First-principles data

DFT (PBEsol) gives a Ni monomer at a close-packed step on Al(100) (remark: the same calculation in r2SCAN+rVV10 missed its lab check on metal adatoms; the adatom is metastable, as it's lower once it enters or rearranges the surface) an Ead at the lower side of the step edge (isolated-atom reference, negative = stable) of -5.894 eV. r²SCAN+rVV10 predicts that an isolated Al atom adsorbed at the B-type ledge of Ag(111) (triangular microfacet geometry) (remark: this method missed its lab check on metal adatoms; the adatom is metastable, as it's lower once it enters or rearranges the surface) has an Ead at the lower side of the step edge (isolated-atom reference, negative = stable) of -3.658 eV. r²SCAN+rVV10 gives a single Mg adatom at an A step (with a square microfacet) of Os(0001) (remark: this method missed its lab check on metal adatoms) an Ead at the lower side of the step edge (isolated-atom reference, negative = stable) of -3.680 eV. RPBE gives a single Sn adatom at a B step (with a triangular microfacet) of Rh(111) (remark: the same calculation in r2SCAN+rVV10 missed its lab check on metal adatoms) an Ead at the lower side of the step edge (isolated-atom reference, negative = stable) of -4.705 eV.